DFT results

HSE06 ΔSCF on r²SCAN+rVV10 geometries run on low-cristobalite SiO2 (101) facet terminated by single silanols at 4.9/nm², C atom (in a molecule with no bond to the surface; bonded to 2 C and Si) of intact adsorbed SiPh(OMe)3, surface concentration Γ = 0.61 nm⁻² (remark: its lab check passed, but had no case like this) finished: binding energy E_b of the carbon 1s level with respect to the vacuum level of the surface without adsorbates (calibrated to one measured line) = 290.47 eV